Computed values

We ran r2SCAN+rVV10 on a single Cu adatom on Al(111) with Ru in a quarter of its top layer (remark: this method missed its lab check on metal adatoms; the adatom is metastable, as it's lower once it enters or rearranges the surface; the adatom is partly embedded, or the surface buckles under it; the added element's arrangement is assumed) and found that its atomic adsorption energy with respect to the isolated atom (negative means binding) is -3.709 eV.
We ran r²SCAN on an In atom (bonded to 5 O; 3.56 Å from the defect) at interstitial H (charge -1; as a hydroxyl; nearest metals Ga at 2.4 Å, In at 2.5 Å, In at 2.8 Å, In at 3.0 Å and In at 3.6 Å) in a-In–Ga–Zn–O with cation ratio In:Ga:Zn = 3:2:1 (remark: not checked against measurements; a learned potential made the glass; it may ionize in a larger cell; metals trap two of the electrons, and in HSE06 such forms are almost never as stable as charge +1; without the cell's charged background, about 0.2 eV higher per unit of positive charge; with the core hole its sign may differ) and found that its initial-state In 1s core-level binding energy shift relative to the In average in the defect-free film is -0.53 eV and its initial-state chemical shift of the In 1s XPS binding energy from the same atom's defect-free value is -0.35 eV.
We ran DD-PBE0 on HSE06 geometries on Si on Al's site next to interstitial H in theta-Al2O3 (C2/m) (charge +1, spin 1/2, on the Al site with 4 O at a mean 1.77 Å, about C1 symmetry, nucleus: O with 3 Al at 1.76 to 1.86 Å, 2.27 Å from the atom with the most spin) (remark: this charge is never the stable one) and found that its Fermi contact hyperfine coupling a_iso of ¹⁷O is -28.6 MHz, its ¹⁷O dipolar hyperfine coupling T (A∥ = a_iso + 2T) is -5.35 MHz, its eQV_zz/h at the ¹⁷O nucleus is 3.02 MHz and its Voronoi spin population of the atom is 0.030 electrons.
We ran GGA-PBEsol on Zn-alloyed rock-salt MgO containing 4 Zn in place of Mg per 16 formula units (one quasi-random cell, stress-free, space group Fmm2, pseudocubic axes a ≤ b ≤ c) (remark: not checked against measurements; includes local shifts around the defects) and found that its average polar displacement of Mg along a is 0.000 angstrom, its average b-axis polar displacement of magnesium atoms is 0.000 angstrom, its average c-axis polar displacement of magnesium atoms is 0.000 angstrom and its ionic polarisation (point-charge model, formal valences) is 0.1 μC/cm².
We ran rev-vdW-DF2 on the elementary step cyclo[CCH(O)CH2CH2CCHCH2CH2]* + O* -> cyclo[CCH(O)CH2CH2CCHCHCH2]* + OH* on the Rh(100) surface (remark: a lower path, on which other bonds change too, may exist) and found that its transition-state C–H bond length for the bond being broken is 1.31 angstrom, its H-O bond length in the transition state (forming bond) is 1.38 angstrom, its magnitude of the TS imaginary frequency with the slab atoms held fixed is 1256 cm^-1, its net charge on the adsorbate at the saddle point (Bader partitioning) is -1.27 e and its zero-point vibrational energy correction to the forward reaction barrier is -0.13 eV.
When an O atom (bonded to 3 In; 3.68 Å from the defect) at interstitial H (charge -1; as a hydroxyl; nearest metals In at 2.6 Å, In at 2.7 Å, In at 2.7 Å, In at 2.9 Å and In at 3.5 Å) in a-In2O3 is calculated with r²SCAN (remark: such values missed their lab check; a learned potential made the glass; it may ionize in a larger cell; metals trap two of the electrons, and in HSE06 such forms are almost never as stable as charge +1; includes a lasting rearrangement of the glass), the oxygen-17 quadrupolar coupling C_Q is 5.02 MHz and the EFG asymmetry parameter η is 0.38.
We ran optB86b-vdW on r2SCAN geometries on Rh dissolved in cubic TaC (Fm-3m) (element-rich limits at μi = μi(pure element) or where a vacancy formation energy reaches zero, other compounds neglected) (remark: not checked against measurements) and found that its equilibrium Ea for interstitial diffusion from the ground-state site, Ta-rich is 6.90 eV and its equilibrium Ea for interstitial diffusion from the ground-state site, C-rich is 7.49 eV.
When the H_i defect in cubic NiSi2 (Fm-3m) (minimum-energy configuration, H uptake from H2 gas) is calculated with r2SCAN+rVV10 on rescaled r2SCAN geometries (remark: not checked against measurements), the solution energy E_sol excluding zero-point energy is 1.66 eV and the dissolution energy with r2SCAN zero-point correction is 1.66 eV.
We ran ωB97M-V/C-PCM//B3LYP-D4 on the process H2O + SiF(OH)(GeH3)2 → SiF(OH)2(GeH3) + GeH4 in the aqueous phase (solutes in molecular (undissociated) form, 1 M in pure water, implicit solvation only) (remark: checked against only a few measurements) and found that its change in Gibbs energy on reaction at 25 °C is -117.0 kJ/mol.
When the transition state for aqueous cleavage of the Mo-O bond in the MoO2(OH)-OMoO2OH cluster model of MoO3 by OH⁻ (1 further explicit water, etchant at 1 mol/L, hydrolysis; at this point: Mo-O breaks) is calculated with B3LYP-D4/C-PCM, the Mo–O distance to the leaving group is 2.863 angstrom and the imaginary frequency (absolute value) is 64 cm^-1.
When a Zn atom (with a share of the trapped electrons; neighbours O at 2.02, 2.06 and 2.10 Å; nearest metal Ga at 2.44 Å; 3.83 Å from the defect) at interstitial H (charge -1; as a hydroxyl; nearest metals Ga at 2.3 Å, Ga at 2.5 Å, Ga at 2.5 Å, Zn at 3.0 Å and Zn at 3.5 Å) in amorphous Ga-Zn-O with Ga:Zn = 1:2 is calculated with HSE06 on r2SCAN geometries (remark: such values missed their lab check; a learned potential made the glass; metals trap two of the electrons, and in HSE06 such forms are almost never as stable as charge +1), the ⁶⁷Zn quadrupole coupling constant (C_Q) is 30.3 MHz and the EFG asymmetry parameter η is 0.42.
When the etch step (*NH)(*O)Si(OH)2 + H2O(g) → (*O)Si(OH)3 + *NH2 (H2O breaking the Si-N back bond, with a neighbouring group of the surface as the proton's relay; once the site has reacted with 1 H2O) on amorphous Si2N2O with 1.7 NH2, 3.4 OH and 3.4 NH per nm² (at the Si that starts bonded to O at 1.62, O at 1.63, O at 1.66 and N at 1.71 Å, whose 1.71 Å bond breaks, 1.18 nm² cell) is calculated with RPBE//r2SCAN+rVV10 (remark: not checked against measurements; one patch of a glass that a learned potential made; one site of one small amorphous model; the surface is metastable, as it has a lower form), the reactant adsorption energy (negative if bound) is -0.43 eV and the energy change on forming the product from the separated reactants at the most favourable site identified is 1.24 eV.
We ran r2SCAN with half a core hole on an O atom (neighbours Ga at 1.87 Å (which has 4 O), Zn at 1.92 Å (4 O), Zn at 1.97 Å (4 O), Zn at 2.06 Å (4 O)) in a-In–Ga–Zn–O with cation ratio In:Ga:Zn = 1:2:1 (quenched structure 7, no defects, broadening of 1 eV, energy axis shifted so the ZnO peak matches experiment) (remark: such values missed their lab check; a learned potential made the glass) and found that its O K-edge absorption onset at a cross section of 0.25 Mb is 533.04 eV, its centroid energy of the O K-edge absorption spectrum between 528 and 548 eV is 538.93 eV, its E_peak (O K-edge XAS, peak 1 of 2) is 536.3 eV and its O K-edge XAS peak position (peak 2 of 2) is 538.2 eV.
We ran HSE on the Cu_i defect in zinc-blende InP (F-43m) (q = +1) (remark: rough, as it relaxed to another structure than r2SCAN's; that move may be an artifact of one k-point) and found that its on-site spring constant k_min of copper in the most compliant direction is 1.1 eV/Å², its middle eigenvalue of the on-site force-constant matrix of Cu is 1.1 eV/Å² and its Cu self-force constant along the stiffest principal axis is 1.2 eV/Å².
When an O atom (bonded to 3 In; 2.89 Å from the defect) at an O vacancy (charge +2; the missing O was bonded to 2 In and 1 Ga; nearest metals Ga at 2.1 Å, In at 2.3 Å, In at 2.4 Å, In at 3.4 Å and In at 3.6 Å) in amorphous In-Ga-O with In:Ga = 2:1 is calculated with r²SCAN (remark: not checked against measurements; a learned potential made the glass; without the cell's charged background, about 0.2 eV higher per unit of positive charge; with the core hole its sign may differ), the initial-state O 1s core-level binding energy shift relative to the O average in the defect-free film is -0.06 eV and the initial-state chemical shift of the O 1s XPS binding energy from the same atom's defect-free value is 0.02 eV.
When Fe on Ga's site next to Si on Ga's site in wurtzite GaN (P63mc) (charge 0, C1 symmetry, local vibrational mode: the 6th highest of 8, in a phonon gap) is calculated with r²SCAN (remark: its lab check passed, but had no case like this), the isotopic shift Δν in the harmonic approximation (³⁰Si relative to ²⁸Si at the Si atom of the defect) is -5.8 cm^-1.
We ran harmonic transition-state theory on RPBE//rev-vdW-DF2 on the reaction Ru(Me-amd)2(CO)2* → Ru(Me-amd)2(CO)* + CO* on Ru(10-15) precovered with 5.9 NH per nm² (1.69 nm² cell, Me-amd: N,N'-dimethylacetamidinate) (remark: the layer rearranges into a higher form than its reference, and a lower one may exist; the search may have missed a lower arrangement of the layer; any barrier to entering the layer is left out; may be too fast, as any rise to the separated fragments isn't counted) and found that its common logarithm of the reaction probability per surface collision from the gas phase at 300 °C, layer blocking not included is -28.0.
We ran DD-PBE0 on HSE06 geometries on the Si_Ga–C_O pair in beta-Ga2O3 (charge 0, spin 1/2, on the Ga site with 4 O at a mean 1.84 Å and the O site with 3 Ga at a mean 1.87 Å, about C1 symmetry, nucleus: Ga with 3 O at 1.86 to 1.91 Å and 1 C at 1.89 Å, 1.89 Å from the atom with the most spin) and found that its ⁶⁹Ga quadrupolar coupling constant CQ is -43.0 MHz and its Voronoi spin population of the atom is 0.010 electrons.
When atomic H on Si-terminated tetragonal WSi2(112) with 9.6 H per nm² preadsorbed (1.24 nm² surface supercell) is calculated with rev-vdW-DF2 (remark: the layer rearranges into a higher form than its reference, and a lower one may exist), the minimum bond length from adsorbed-species hydrogen to surface tungsten is 1.75 angstrom.
When an O atom (bonded to 1 C at 1.44 Å and 1 Al at 1.75 Å with an angle of 138°; 2.4 Å from the defect's centre; 0.5 Å into the amorphous Al2O3 from the interface at the C face (000-1) of 4H-SiC) at an O vacancy (charge -1; spin moment 1 μB; 1.8 Å into the amorphous Al2O3 from the interface at the C face (000-1) of 4H-SiC) in a stack of Al2O3 on 4H-SiC(0001) is calculated with HSE06 ΔSCF (remark: atoms' shifts narrowly missed their lab check; one small model of the interface; the mean of any spin-split line), the O 1s chemical shift from the average binding energy in the bulk-like region of the amorphous Al2O3 in the absence of the defect is -0.83 eV.
We ran HSE06 on r2SCAN geometries on an O atom (bonded to 2 In and 2 Zn; to 1 In and 2 Zn without the defect; 3.35 Å from the defect) at interstitial H (charge +1; as a hydroxyl; nearest metals Zn at 2.4 Å, Zn at 2.5 Å, In at 2.6 Å, In at 2.9 Å and Zn at 2.9 Å) in amorphous In-Zn oxide (In:Zn = 1:3) (remark: such values missed their lab check; a learned potential made the glass; includes a lasting rearrangement of the glass) and found that its oxygen-17 quadrupolar coupling C_Q is 3.11 MHz.
We ran LAK on r2SCAN geometries on AlP (space group F-43m) doped with 3.8×10²⁰ cm⁻³ Be occupying 1.56% of the Al sublattice (periodic charge-neutral doping, pristine r2SCAN lattice constants, SOC not included) (remark: the same calculation in HSE06 missed its lab check) and found that its calculated energy gap change due to doping, between the band edges of host character is -0.027 eV.
When Si on an Al site at the Al-terminated θ-CuAl2(001)/N-terminated WC-type TaN(0001) coincidence interface (substitutional at the most loosely packed Al site, 1.08 nm² per solute, 3:15 supercell matching, rotation 15°, in-plane strain in TaN of 0.1% and -3.7%) is calculated with r²SCAN (remark: not checked against measurements; an idealized interface, with no sites tried inside the TaN), the solute segregation energy, referenced to a substitutional site in bulk CuAl2 (negative values favour segregation) is 0.07 eV.
We ran GGA-PBEsol on diffusive transport of fluorine along the Σ5[001](210) symmetric tilt GB in tungsten (bcc) (remark: the same calculation in r2SCAN missed its lab check) and found that its activation energy Q for diffusion parallel to [001], incl. any defect formation is 0.78 eV, its activation energy Q for diffusion parallel to [1-20], incl. any defect formation is 2.26 eV, its minimum activation energy over directions, referenced to bulk diffusion is -0.26 eV and its Qgb − Qv + E_seg (minimum over directions, E_seg < 0 for segregation) is -3.43 eV.
When O diffusion along the Σ5 (210)[001] symmetric tilt grain boundary in fcc Cu is calculated with r²SCAN (remark: this method missed its lab check), the segregation energy from the Cu lattice interior, most stable bulk site as reference (negative = stable segregation) is -1.14 eV.
We ran transition-state theory on RPBE with PBEsol's prefactor on an isolated Cu adatom at the B-type step (triangular microfacet) on Zr(0001) (remark: the same calculation in r2SCAN+rVV10 missed its lab check on barriers; the program warned about an electronic state; the slab's magnetism may be an artefact) and found that its per-path rate constant for hopping along the foot of the step at 25 °C is 1.8e+08 s⁻¹, its per-path rate constant for hopping along the foot of the step at 100 °C is 1.2e+09 s⁻¹, its per-path rate constant for hopping along the foot of the step at 250 °C is 9.3e+09 s⁻¹ and its per-path rate constant for hopping along the foot of the step at 400 °C is 3e+10 s⁻¹.
When the gas-phase formation of SiH2ClCH3 and CH4 from SiHCl(CH3)2 and H2 by protonolysis is calculated with r2SCAN-D4//ωB97X-D3(BJ), the 298 K reaction enthalpy is -2.8 kJ/mol.
We ran r2SCAN+rVV10//rev-vdW-DF2 on Ir(CH2CHCH2)(CO)3(a) → Ir(CH2CCH2)(CO)3(a) + H(a) on the Ir(111) surface with a preadsorbed oxygen density of 7.4 atoms/nm² (1.61 nm² surface supercell) (remark: the same calculation in rev-vdW-DF2 missed its lab check on clean surfaces' barriers; the barrier may be far too high, as the path may not begin at the reactant's lowest pose) and found that its apparent activation energy relative to the gas-phase reactant is -2.49 eV and its transition-state energy relative to that on the clean surface, both referenced to the gas phase is 1.68 eV.
We ran DD-PBE0 on HSE06 geometries on the Va_N–Be_B pair in cubic BN (F-43m) (charge +1, spin 1/2, about C3v symmetry, nucleus: B with 4 N at 1.55 to 1.57 Å, 2.57 Å from the atom with the most spin, mean of 3 alike, the higher in isotropic coupling's size of 2 such) and found that its isotropic ¹¹B hyperfine coupling constant is 3.29 MHz, its ¹¹B anisotropic hyperfine constant b (A∥ = a + 2b) is 0.73 MHz and its Voronoi spin population of the atom is 0.004 electrons.
We ran ωB97M-V//ωB97X-D3(BJ) on the gas-phase reaction VOCl3 + (CH3)2NNH2 → VO(CH3N(CH3)NH)Cl2 + HCl (remark: this method missed its lab check on transition metals' reaction enthalpies) and found that its 298 K reaction enthalpy is -41.3 kJ/mol, its Gibbs free energy change for the reaction at 100 °C and 1 bar is -28.7 kJ/mol, its Gibbs free energy change for the reaction at 200 °C and 1 bar is -25.2 kJ/mol, its Gibbs free energy change for the reaction at 300 °C and 1 bar is -21.8 kJ/mol and its Gibbs free energy change for the reaction at 400 °C and 1 bar is -18.6 kJ/mol.
We ran r2SCAN+rVV10 on one H2O molecule in amorphous TiSi2O6 (remark: not checked against measurements; a learned potential made the glass) and found that its binding energy at the deepest site in the host (free gas as zero, negative if bound, median across 5 cells) is -1.13 eV and its zero-point-corrected solution energy at the lowest-energy site (gas-phase reference, negative when bound, median over 5 cells) is -1.00 eV.
We ran LAK on r2SCAN geometries on a Ga atom (bonded to 5 O; 2.69 Å from the defect) at interstitial H (charge +1; as a hydroxyl; nearest metals Ga at 2.5 Å, Ga at 2.7 Å, Ga at 2.7 Å, In at 2.7 Å and Ga at 3.3 Å) in amorphous In-Ga-O with In:Ga = 1:2 (remark: such values missed their lab check; a learned potential made the glass) and found that its ⁷¹Ga QCC (C_Q) is 30.1 MHz.